First-principles data

| crystal | space group | case | theory | result |
|---|---|---|---|---|
| CaYPd5Ge2 (calcium yttrium palladium germanide) | P4/mmm, No. 123 | neutral yttrium antisite on the calcium site, simulation box of 36 atoms | hybrid DFT (HSE06) | DOS within ~0.4 eV of E_F 0.366 states/eV per atom |
| intermetallic La3Pt8Zn | Cm, No. 8 | neutral platinum monovacancy (site 3 of 4), simulation box of 36 atoms | HSE12s | DOS within ~0.4 eV of E_F 0.374 states/eV per atom |
| intermetallic Ti2AgAl3 | R-3m, No. 166 | neutral interstitial helium atom, simulation box of 24 atoms | DFT (PBEsol) | DOS within ~0.4 eV of E_F 0.770 states/eV per atom; spin polarization near E_F -3.24 % |
| Ba2Pd3In | R-3m | neutral N interstitial, 24-atom cell | DFT-LDA | DOS within ~0.4 eV of E_F 0.479 states/eV per atom |
| intermetallic Ti4Ir3 | P-1, No. 2 | neutral titanium monovacancy (site 5 of 5), simulation box of 28 atoms | hybrid DFT (HSE06) | DOS within ~0.4 eV of E_F 0.550 states/eV per atom |
| ordered Mg0.75Zn0.25La | P4/mmm, No. 123 | neutral lanthanum monovacancy (8-fold site), simulation box of 32 atoms | DFT-LDA | DOS within ~0.4 eV of E_F 1.036 states/eV per atom |
| anti-ReO3-type NNa3 | - | neutral sodium monovacancy, simulation box of 32 atoms | r2SCAN+D3(BJ) | DOS within ~0.4 eV of E_F 0.777 states/eV per atom |
| Pd7InSb2 (palladium indium antimonide) | I4/mmm, No. 139 | - | r2SCAN+SOC | DOS within ~0.4 eV of E_F 0.325 states/eV per atom |